Calculated properties

Formula & Symmetry & System & Functional & Remark & Result \\
\hline
Rh$_2$TiIn & I4/mmm, #139 & (110) surface & r2SCAN meta-GGA & - & surface energy 2.08 J/m2 \\
CaAg$_3$Ta$_{11}$O$_{30}$ & R3, #146 & - & r2SCAN meta-GGA & - & magnetic moment 0.00 μB/atom \\
SrLaN$_3$ & Cmcm, #63 & - & r2SCAN meta-GGA & - & magnetic moment 0.00 μB/atom \\
LaPrNi$_8$Ru$_2$ & Pmm2, #25 & - & r2SCAN meta-GGA & 4f moments left out & largest atomic moment 1.21 μB; magnetisation 0.45 T; size of the spin polarisation at Fermi level 53 %; lead of parallel spins over the best other order 15 meV per magnetic atom \\
ZrSe & P4/nmm, #129 & - & r2SCAN meta-GGA & - & magnetic moment 0.00 μB/atom \\
ordered Ga$_{0.125}$Al$_{0.875}$Sb & P3m1, #156 & (20$\bar{2}$3) surface & r2SCAN meta-GGA & - & surface energy 0.68 J/m2 \\
LiAsN$_2$ & I$\bar{4}$2d, #122 & (110) surface, against: water & r2SCAN+rVV10 & a learned potential puts a cut that couldn't be used 0.29 J/m² lower & semilocal ionisation energy 6.89 eV; semilocal electron affinity 2.83 eV \\
CaHgO$_2$ & R$\bar{3}$m, #166 & - & an optimally tuned hybrid (PBE-based) & - & tuned share of exact exchange at short range 24.5 %; spread of the Wannier function that it's tuned on 1.04 Å² \\
InAlO$_3$ & R$\bar{3}$, #148 & - & HSE06 hybrid DFT & - & volume 10.4 Å³/atom \\
Nb$_{11}$RuSi$_{24}$ & C2, #5 & - & r2SCAN meta-GGA & - & bulk modulus 174 GPa \\
Ag7CuAl7BTe16 & P2 & - & HSEsol & - & density 5.49 g/cm³; energy above competing phases 78 meV/atom \\
K$_5$Mn$_2$O$_8$(O$_2$)$_2$ & P$\bar{1}$, #2 & - & r2SCAN meta-GGA & - & magnetic moment 0.00 μB/atom \\
CsMgH$_3$ & Cmcm, #63 & - & a learned potential, on a structure that the potential relaxed and DFT didn't & - & volume by a learned potential, on a structure that it relaxed and DFT didn't 16.04 Å³ per atom; formation energy by a learned potential, on a structure that it relaxed and DFT didn't -0.254 eV per atom; energy above rivals by a learned potential, on a structure that it relaxed and DFT didn't 73 meV per atom \\
Th$_4$Ni$_3$Ge & Pmm2, #25 & - & r2SCAN meta-GGA & - & formation energy -0.47 eV/atom \\
LiSr$_2$AsSe & P6$_3$/mmc, #194 & neutral selenium vacancy, under selenium-rich conditions & r2SCAN+rVV10 & - & formation energy 5.16 eV \\
NaSr$_3$SiS$_3$ & P$\bar{1}$, #2 & - & HSE06 hybrid DFT & - & calculated least direct gap 2.26 eV \\
Hf$_3$Os$_4$Sn & Im$\bar{3}$m, #229 & - & r2SCAN meta-GGA & - & bulk modulus 239 GPa \\
Ag$_5$CdBeAl$_5$Te$_{12}$ & C2, #5 & - & HSEsol & - & volume 29.3 Å³/atom \\
Ta$_6$Co$_8$Be$_{15}$ & Fm$\bar{3}$m, #225 & - & r2SCAN meta-GGA & - & shear modulus 129 GPa; Young's modulus 317 GPa \\
La5Al3Ti3O18 & C2/m & (111) surface & r2SCAN meta-GGA & - & ionization potential 5.75 eV \\
CdPdSn₂O₇ & Cmcm, orthorhombic & - & r2SCAN+rVV10 & - & density 7.50 g/cm³; energy above competing phases 43 meV/atom; cohesive energy 4.40 eV/atom \\
wolframite-type indium niobate & - & (010) surface & HSE06, with the vacuum from r2SCAN+rVV10 & - & electron affinity by HSE06 at the most stable face 3.10 eV \\
Ca6MgGa5 & Cmmm & - & r2SCAN meta-GGA & - & volume 25.1 Å³/atom \\
HfZr$_2$C$_3$ & P$\bar{3}$m1, #164 & - & r2SCAN meta-GGA & - & shear modulus 179 GPa; Young's modulus 428 GPa \\
CoMn$_2$Rh$_3$O$_8$ & R$\bar{3}$m, #166 & - & r2SCAN meta-GGA & - & magnetic moment 0.00 μB/atom \\
Ni$_3$Zn & Pm$\bar{3}$m, #221 & - & r2SCAN meta-GGA & - & density 9.10 g/cm³; cohesive energy 3.96 eV/atom; states at Fermi level 0.622 per eV per atom \\
ScSbO$_4$ & P2/c, #13 & (11$\bar{1}$) surface & r2SCAN+rVV10 & - & semilocal ionisation energy 7.90 eV; semilocal electron affinity 4.22 eV \\
KLuTe$_2$ & R$\bar{3}$m, #166 & (10$\bar{1}$1) surface & r2SCAN meta-GGA & - & surface energy 0.43 J/m2 \\
Ag$_8$Mn$_7$HfF$_{48}$ & P$\bar{1}$, #2 & - & r2SCAN+U & - & formation energy -2.19 eV/atom \\
Rh$_3$Pt$_4$As$_8$P$_6$ & P2/m, #10 & (170) surface & r2SCAN meta-GGA & - & adsorption energy of H by r2SCAN -0.61 eV \\
Ca$_2$BeZn$_3$P$_4$ & P2$_1$/m, #11 & - & evGW0 & - & calculated band gap 1.84 eV \\
ScRe$_3$Al$_8$ & P6/mmm, #191 & (20$\bar{2}$1) surface & r2SCAN meta-GGA & - & surface energy 1.29 J/m2 \\